{"compound": "rhombohedral Sm2YAu3Sb4", "space_group": "R-3m", "method": "r2SCAN meta-GGA", "average volume per atom [A^3/atom]": 26.7}
{"compound": "hexagonal BSe", "space_group": "P6_3/mmc", "method": "HSE06+D3", "calculated smallest valence-to-conduction band separation at the same k-point [eV]": 3.58, "calculated band gap in the presence of spin-orbit coupling [eV]": 2.10, "theoretical density [g/cm³]": 4.83, "E_hull (compound itself excluded from the hull) [meV atom⁻¹]": 26}
{"compound": "KHgF3", "space_group": "Pm-3m", "method": "r2SCAN meta-GGA", "calculated bandgap energy [eV]": 1.08}
{"compound": "CsBe4P3", "space_group": "P4/mmm", "method": "r2SCAN meta-GGA", "bulk elastic modulus [GPa]": 56}
{"compound": "Ge3Si", "space_group": "P3m1", "method": "r2SCAN meta-GGA", "calculated bandgap energy [eV]": 0.34}
{"compound": "orthorhombic TbCo2P", "space_group": "Pnma", "system": "(211) surface plane, non-spin-polarized", "method": "r2SCAN meta-GGA", "surface energy γ [J/m2]": 1.53}
{"compound": "hexagonal HoNi4In", "space_group": "P6_3mc", "system": "(10-10) surface plane", "method": "r2SCAN meta-GGA", "remark": "on (10−10), with the saddle 0.40 eV below the gas", "r2SCAN E_act for surface dissociation of NH3 (gas-phase initial state) [eV]": 0.00}
{"compound": "orthorhombic Ag3TaTe3Se", "space_group": "Cmc2_1", "method": "r2SCAN meta-GGA", "formation energy per atom [eV atom⁻¹]": -0.33}
{"compound": "cubic V6NiGe", "space_group": "Pm-3", "system": "(100) surface plane", "method": "DFT (PBEsol)", "surface energy γ [J/m2]": 2.58}
{"compound": "orthorhombic Zn2TaN3", "space_group": "Cmc2_1", "method": "HSE06 hybrid DFT", "formation energy per atom [eV atom⁻¹]": -0.58}
{"compound": "orthorhombic La4Au3Ge", "space_group": "Pmm2", "system": "(001) surface plane", "method": "r2SCAN meta-GGA", "remark": "on the first side of (001), nearest to Au and La", "r2SCAN NH3* dissociation barrier [eV]": 0.67, "E_ads(dissociated NH3, adjacent fragments, r2SCAN) [eV]": -1.34, "energy of the NH3 dissociation transition state with the r2SCAN functional [eV]": -0.07}
{"compound": "monoclinic Sr4AgTa3O12", "space_group": "P2_1/c", "method": "HSE06 hybrid DFT", "calculated band gap in the presence of spin-orbit coupling [eV]": 2.28}
{"compound": "triclinic CaNdNiTaO6", "space_group": "P-1", "method": "r²SCAN+U", "shear modulus μ [GPa]": 78, "elastic modulus [GPa]": 203}
{"compound": "tetragonal Fe2RhAl2", "space_group": "I4/mmm", "method": "r2SCAN meta-GGA", "formation energy per atom [eV atom⁻¹]": -0.58}
{"compound": "trigonal BaCo3N2", "space_group": "P-3m1", "method": "r2SCAN meta-GGA", "remark": "the magnetic order is undecided", "magnetic moment [μ_B/atom]": 0.00}
{"compound": "cubic NaBiS2", "space_group": "Fd-3m", "method": "r2SCAN meta-GGA", "average volume per atom [A^3/atom]": 23.8}